Simulation summary

[r²SCAN+D3(BJ)] ordered GaSe0.5S0.5 [R3m], uniaxial [1-100] strain of +1%, laterally clamped: E_strained − E_unstrained = 0.803 meV/atom, σ_uniaxial (tensile > 0) = 1.111 GPa
[DFT-LDA] B8 magnesium telluride, ε_biax = +3% in the (11-20) plane, all other strains zero: E_strained − E_unstrained = 16.35 meV/atom, mean in-plane stress σ_∥ (positive = tensile) = 3.188 GPa
[vdW-DF2] Ca2SF2 [P-3m1], shear strain of +3% between the [0001] and [1-100] directions: E_strained − E_unstrained = 2.336 meV/atom, stress in shear = 1.360 GPa
[CHGNet 0.3.0 (machine-learned potential)] zirconium manganese oxide (Zr3MnO) [Pm-3m], ε_[110] = -2%, uniaxial: E_strained − E_unstrained = 2.041 meV/atom, σ_uniaxial (tensile > 0) = -1.863 GPa